Calculated properties

Calculations on the (110) face of tetragonal Fe<sub>2</sub>Pt<sub>3</sub>Ni (P4/mmm) (7.6 Å film) with vdW-DF-C09 yield a density of states within about 0.2 eV of the Fermi level of 1.281 states/eV per atom, a spin polarisation near the Fermi level of -56.05 % and a largest spin moment on one atom of 3.224 μB.

Calculations on the (11-20) face of hexagonal Be<sub>2</sub>Hf (P6/mmm) (7.5 Å film) with HSE yield a density of states within about 0.2 eV of the Fermi level of 0.653 states/eV per atom.

With rev-vdW-DF2, we obtain for the (100) face of tetragonal CaCuPtGe<sub>2</sub> (I-4m2) (4.2 Å film) a density of states within about 0.2 eV of the Fermi level of 0.461 states/eV per atom.

Calculations on the (100) surface of Zr2FeSi2 (P4/mbm) (6.1 Å film) with HSE yield a density of states within about 0.2 eV of the Fermi level of 0.522 states/eV per atom.

Calculations on a (010) slab of Au<sub>4</sub>AgSn (about 13 Å thick (on the ordered crystal's own axes)) with TASK (remark: doubtful) yield a density of states within about 0.2 eV of the Fermi level of 0.222 states/eV per atom.

With r²SCAN, we obtain for the (010) face of orthorhombic Hf<sub>2</sub>NbAl (Cmcm) (4.9 Å film) a density of states within about 0.2 eV of the Fermi level of 0.678 states/eV per atom.

Calculations on a (11-20) film of YPd2Sb (about 11 Å thick (on the ordered crystal's own axes), with Au for the outermost Pd) with GGA-PBEsol yield a density of states within about 0.2 eV of the Fermi level of 0.570 states/eV per atom.

With r²SCAN, we obtain for the (0001) face of trigonal Co<sub>7</sub>Ni<sub>2</sub> (P-31m) (12.0 Å film) a density of states within about 0.2 eV of the Fermi level of 0.860 states/eV per atom, a spin polarisation near the Fermi level of -68.25 % and a largest spin moment on one atom of 2.018 μB.

With SOGGA, we obtain for the (11-20) face of trigonal V<sub>3</sub>WAl<sub>2</sub>C<sub>2</sub> (P3m1) (4.4 Å film) a density of states within about 0.2 eV of the Fermi level of 0.535 states/eV per atom.

With HSEsol, we obtain for the (100) surface of MgNb2Ir2 (P4/mbm) (15.3 Å film) a density of states within about 0.2 eV of the Fermi level of 0.605 states/eV per atom.

Calculations on the (110) face of orthorhombic Mg<sub>2</sub>Y<sub>2</sub>Cu (Ibam) (11.5 Å film) with r2SCAN-L yield a density of states within about 0.2 eV of the Fermi level of 1.086 states/eV per atom.

With GGA-PBEsol, we obtain for the (100) surface of Co2PtNi4 (Imm2) (3.8 Å film) a density of states within about 0.2 eV of the Fermi level of 1.432 states/eV per atom, a spin polarisation near the Fermi level of -75.11 % and a largest spin moment on one atom of 1.979 μB.

With r²SCAN, we obtain for orthorhombic YCoAl<sub>2</sub> (Cmcm) a density of states within about 0.2 eV of the Fermi level of 0.718 states/eV per atom.

With optB88-vdW, we obtain for tetragonal CaCuAl (I4/mmm) a density of states within about 0.2 eV of the Fermi level of 0.350 states/eV per atom.

With HSE, we obtain for tetragonal Nb<sub>5</sub>CrMn<sub>4</sub> (P4/mmm) a density of states within about 0.2 eV of the Fermi level of 0.303 states/eV per atom, a spin polarisation near the Fermi level of -31.78 % and a largest spin moment on one atom of 1.789 μB.

Calculations on cubic MgHfPtPd (F-43m) with r2SCAN+SOC yield a density of states within about 0.2 eV of the Fermi level of 0.490 states/eV per atom and a mean Fermi velocity of 6.291 10⁵ m/s.